r2SCANh predicts that Pt4Rb2S3Se3 (P1) (remark: doubtful: it includes the strain energy of another functional's geometry) has a formation energy referenced to the R-3m phases of RbPt2Se3 and RbPt2S3 of 3.486 meV per atom.
DFT (LDA) predicts that Pt4Rb2S5Se (Cm) (remark: doubtful: it includes the strain energy of another functional's geometry) has a formation energy referenced to the R-3m phases of RbPt2Se3 and RbPt2S3 of 1.373 meV per atom.